Computed values

Crystal & Symmetry & Case & Method & Result & experimental value \\
\hline
monoclinic AgBr$_{4}$In & #14 & - & HSE06@PBE & computed band gap 1.46 eV & - \\
monoclinic AlO$_{4}$Ta (110) & #12 & 3.6 Å film & DFT-LDA & electron affinity 3.57 eV & - \\
monoclinic ordered SnS$_{1.5}$Se$_{0.5}$ & #12 & 2D slab, 2 layers & r2SCAN+D3(BJ) & cleavage energy 0.29 J/m2 & - \\
AlAs (110) & - & 10.1 Å film & DFT (PBE) & ionization potential 5.32 eV & AlAs (F-43m): ionisation energy = 6 eV \\
hexagonal CoRh & #187 & neutral interstitial nitrogen ($\mathrm{N_{i}}$), 36-atom cell & DFT (PBE) & density of states within about 0.4 eV of the Fermi level 1.160 states/eV per atom; spin polarisation near the Fermi level -21.09 %; largest spin moment on one atom 1.992 μB & - \\
β-Si3N4 & P63/m & (0001) surface, 4.4 Å film & DFT-LDA & electron affinity 4.83 eV & Si3N4 (amorphous): electron affinity = 2.1 eV \\
monoclinic S$_{3}$Sb$_{2}$ & #12 & 2D slab, 1 layer & PBE+D3(BJ) & ionization potential 6.09 eV & - \\
monoclinic GaLuO$_{3}$ & #8 & neutral gallium vacancy ($\mathrm{V_{Ga}}$) (4-fold site), 30-atom cell & WC & net spin moment of the cell 3 μB; largest spin moment on one atom 0.568 μB & - \\